Calculated properties

Formula; System; Functional; Remark; Result
hydroxylated α-cristobalite SiO2(101) (4.9 OH/nm², single silanols); "etch step (*O)2SiF2 + PF3(g) → (*O)SiF3 + *OPF2 (PF3 breaking the Si-O back bond; once the site has reacted with 1 HF), 1.63 nm² cell"; r2SCAN+rVV10; this method missed its lab check on barriers; "activation barrier (from the adsorbed state) 1.90 eV; transition-state energy (relative to the separated reactants) 1.59 eV; reverse barrier 1.30 eV; overall barrier (largest rise from any state to a later one) 1.90 eV"
H-terminated Si(100)-(2×1), one H per dimer atom; "etch step F2(g) → F (on a further Si and a further Si) + F (on a further Si), with the surface's Si-Si parted (the first reaction of F2 near the Si-Ge back bond of (*Ge)(*Si)(*SiH)SiH; Ge in place of one of the site's Si neighbours), 1.18 nm² cell"; r2SCAN+rVV10; "this method missed its lab check on barriers; another bond may react more easily; no saddle was found"; activation barrier (from the start of the path) 0.00 eV